With r²SCAN, we obtain for a thin (11-20)-oriented layer of GdCuO<sub>2</sub> (approximately 7 Å thick, indexed in the ordered unit cell, with Co on the outermost Gd sites) an IP of 5.25 eV.
With LDA, we obtain for a thin (010)-oriented layer of MgCdZn<sub>3</sub>Te<sub>5</sub> (approximately 9 Å thick, indexed in the ordered unit cell, with Se on the outermost Te sites) an IP of 5.63 eV.
With r2SCAN+D3(BJ)-ATM, we obtain for orthorhombic ordered Ba<sub>0.5</sub>Sr<sub>0.5</sub>Ge (010) (Pmc2<sub>1</sub>) (6.3 Å thick film) an IP of 2.18 eV.
Calculations on tetragonal Cd<sub>2</sub>OSe (110) (I-42d) (5.9 Å thick film) with r2SCAN+D4 yield an IP of 5.75 eV.
With r2SCAN+rVV10, we obtain for a sheet of CoSeBr (C2/m) (2 layers) an IP of 5.77 eV.
With PBEsol+D3, we obtain for the (001) surface of monoclinic NaSbS2 (C2/c) (11.3 Å film) an IP of 4.71 eV.
With r²SCAN, we obtain for a nanosheet of monoclinic ZrPtSe<sub>2</sub>Te<sub>2</sub> (Cm) (1-layer slab) (remark: doubtful) an IP of 5.09 eV.
Calculations on trigonal BaMnPtO<sub>6</sub> (11-20) (P312) (5.1 Å thick film) with TASK yield an IP of 6.25 eV.
With HSE, we obtain for a neutral S-on-Se antisite in a sheet of Sn3S4Se2 (36-atom cell) (remark: doubtful) an IP of 6.95 eV.
With HSE, we obtain for orthorhombic MgGaNO (100) (Pca2<sub>1</sub>) (5.6 Å thick film) an IP of 5.72 eV.
With r2SCAN+D3(BJ), we obtain for tetragonal ordered Rb<sub>2</sub>S<sub>0.5</sub>Se<sub>0.5</sub> (101) (P4/mmm) (13.5 Å thick film) an IP of 3.06 eV.
With r2SCAN+D3(BJ)-ATM, we obtain for the (100) surface of Mg2CdZn2S5 (I-4m2) (3.9 Å film) an IP of 6.31 eV.
Calculations on tetragonal SrNbNO<sub>2</sub> (100) (I4cm) (5.5 Å thick film) with vdW-DF2 yield an IP of 4.18 eV.
With HSEsol, we obtain for monoclinic LiTiSi<sub>2</sub>O<sub>6</sub> (110) (C2/c) (12.6 Å thick film) an IP of 5.03 eV.
Calculations on a nanosheet of trigonal PbZnSeTe (P3m1) (2 layers thick) with LDA (remark: doubtful) yield an IP of 5.39 eV.
With TASK, we obtain for the (11-20) surface of Pb4SnSSe4 (R3m) (4.3 Å film) an IP of 4.71 eV.
Calculations on the (100) surface of CaAg2SnS4 (I-42m) (12.2 Å film) with optB88-vdW yield an IP of 5.84 eV.
With HSEsol, we obtain for cubic Fr<sub>2</sub>Se (110) (Fm-3m) (6.0 Å thick film) an IP of 3.32 eV.
Calculations on half-Heusler HfRhAs (110) (F-43m) (12.7 Å thick film) with HSE yield an IP of 3.98 eV.
Calculations on a neutral tellurium-on-selenium antisite in a sheet of Pt<sub>3</sub>TeS<sub>4</sub>Se (36-atom supercell) with HISS (remark: doubtful) yield an IP of 6.08 eV.
Calculations on tetragonal Ag<sub>2</sub>CdSiTe<sub>4</sub> (100) (I-42m) (15.7 Å thick film) with GGA-PBEsol yield an IP of 5.44 eV.
Calculations on the (110) surface of ZnBr2 (I-42d) (6.1 Å film) with GGA-PBEsol yield an IP of 6.98 eV.
Calculations on orthorhombic Na<sub>3</sub>Ca<sub>2</sub>TaO<sub>6</sub> (001) (Fddd) (4.9 Å thick film) with HSEsol yield an IP of 4.33 eV.
Calculations on rhombohedral ordered AlAs<sub>0.4</sub>Sb<sub>0.6</sub> (11-20) (R3m) (8.4 Å thick film) with r²SCAN yield an IP of 5.27 eV.
With r²SCAN, we obtain for monoclinic ScSeS (001) (C2/m) (15.1 Å thick film) an IP of 5.37 eV.
Calculations on a nanosheet of rhombohedral cadmium diiodide (R-3m) (2 layers thick) with HSE06+D3 yield an IP of 6.98 eV.
Calculations on monoclinic aluminum(III) oxide (010) (C2/c) (8.6 Å thick film) with LDA yield an IP of 7.20 eV.
Calculations on rhombohedral MgPb<sub>3</sub>SnS<sub>5</sub> (11-20) (R3m) (8.1 Å thick film) with BLYP (remark: doubtful: the cells may differ in a second way, such as a distortion that only some of them made, so their differences needn't come from the stated change) yield an IP of 4.29 eV.
With WC, we obtain for monoclinic CuInSTe (010) (Cc) (4.1 Å thick film) an IP of 5.15 eV.
With PBEsol+D3(BJ), we obtain for monoclinic CsRbHOCl (010) (Cm) (12.9 Å thick film) an IP of 3.68 eV.
With HISS, we obtain for a nanosheet of monoclinic HgPtCl<sub>6</sub> (C2/m) (3 layers thick) an IP of 8.31 eV.
With r2SCAN+rVV10, we obtain for rhombohedral SrPdF<sub>6</sub> (11-20) (R-3m) (14.5 Å thick film) an IP of 8.89 eV.